DFT results

Hf4AuGeN2 in P-6m2 by r²SCAN -> calculated VBM–CBM gap 0.0 eV